Computed values

CaH2O2, two-dimensional (2D) nanosheet by DFT-r2SCAN (remark: without LO-TO splitting) => highest phonon wavenumber at q = 0 (without LO–TO splitting) 3879 cm^-1
CaPd2As2 [I4/mmm] by DFT-PBEsol => N(E) within ~0.2 eV of EF 0.392 states/eV per atom
KGaF4 [I-4m2] by DFT-PBE => formation energy from the elements -2.7 eV/atom
HfNbTi2O8 [P-4m2] by SevenNet-l3i5 (machine-learned potential) => formation energy from the elements -2.9 eV/atom